Calculated properties

formula, space group, functional, shear modulus [GPa], Young's modulus [GPa], lab value
OsIr, No. 51, DFT-r2SCAN, 197, 509, -
RbNi2P2, C2/m, DFT-r2SCAN, 26, 66, -
sigma-Ta11Al4, -, DFT-r2SCAN, 78, 204, -
chalcopyrite MgSiAs2, I-42d, r2SCAN+rVV10, 32, 82, -
Co4Fe8Te3Se9, No. 6, DFT-r2SCAN, 13, 32, -
β-LiPb, No. 221, DFT-r2SCAN, 11, 29, -
BaAl2Sb2O7, No. 155, r2SCAN+rVV10, 25, 66, -
alpha-SrGeO3, -, DFT-r2SCAN, 38, 97, -
Al2VS4, No. 164, r2SCAN+rVV10, 24, 60, -
Mn3Ni2Zn, C2/m, DFT-r2SCAN, 67, 171, -
Ga19Sb15P4, No. 146, DFT-r2SCAN, 38, 94, -
LiCuCl4, P21/c, r2SCAN+U+rVV10, 11, 29, -
MgGa2SiAs4, No. 121, r2SCAN+rVV10, 39, 99, -
Al3CrO6, R3, DFT-r2SCAN, 152, 379, -
Na2SeO3, No. 14, r2SCAN+rVV10, 25, 62, -
Sc2SbTe, No. 51, r2SCAN+rVV10, 44, 110, -
NaPbLaSn(P2S6)2, P1, DFT-r2SCAN, 15, 38, -
Cd2ZnAlSi2As5S, No. 1, DFT-r2SCAN, 35, 90, -
C15 ZrCr2, Fd-3m, DFT-PBEsol, 56, 154, -
CaB2O4, C2/c, DFT-r2SCAN, 40, 104, -
L10 CoNi, -, DFT-r2SCAN, 91, 240, "CoNi (fcc, Fm-3m): shear modulus 69.6 GPa, Young's modulus 183.4 GPa (tensile test)"
Zr2Co6B, No. 225, DFT-r2SCAN, 90, 236, -
Ti3BeB5, No. 38, DFT-r2SCAN, 239, 534, -
SrCdO2, No. 227, DFT-r2SCAN, 43, 114, -
AgHg2AlTe4, No. 121, r2SCAN+rVV10, 15, 40, -
Mg4VO5, R-3m, r2SCAN+U, 129, 309, -
La2Ga3AlN6, No. 1, DFT-r2SCAN, 64, 168, -
Zn2VN3, No. 44, DFT-r2SCAN, 69, 182, -
Mn6AlSi, P4/mmm, DFT-r2SCAN, 87, 213, -
CdZn3S4, No. 215, DFT-r2SCAN, 29, 77, -
La3ThSi8, P6/mmm, DFT-r2SCAN, 30, 82, -
TaNiB2, No. 62, DFT-PBEsol, 188, 466, -